Simulation summary

CeEu2AuO6 [P-1] | r2SCAN | density 8.41 g/cm³ | energy above competing phases 60 meV/atom | cohesive energy 5.58 eV/atom | states at Fermi level 0.99 per eV per atom
MgMn5As4 [Cm, no. 8] | r2SCAN | density 4.68 g/cm³ | cohesive energy 3.37 eV/atom